Calculations on the reaction Ru(acac)2(CO)2 → Ru(acac)(CO)2* + acac* (Ru(acac)2(CO)2 = bis(acetylacetonato)dicarbonylruthenium) on clean copper (111) surface (cell footprint 1.48 nm²) with r2SCAN+rVV10 yield a Ru-O interatomic distance at the TS geometry (shorter of two bonds broken in the reaction) of 2.86 Å, a longer of the two scissile Ru–O bond lengths in the TS geometry of 4.54 Å, a lower limit on the imaginary-mode wavenumber at the TS of 44 cm^-1 and a zero-point correction to the TS energy referenced to the separated reactants of -0.12 eV.
Calculations on the reaction Ru(tmm)(CO)3 → Ru(tmm)(CO)2* + CO (Ru(tmm)(CO)3 = tricarbonyl(trimethylenemethane)ruthenium) on SiO2(101) (α-cristobalite, 4.9 single SiOH/nm²) (cell footprint 1.63 nm²) with r2SCAN+rVV10 yield a Ru–O separation at the saddle point for the bond that forms of 2.71 Å, a dTS(Ru–C) of the bond cleaved in the reaction of 2.73 Å and a lower limit on the imaginary-mode wavenumber at the TS of 111 cm^-1.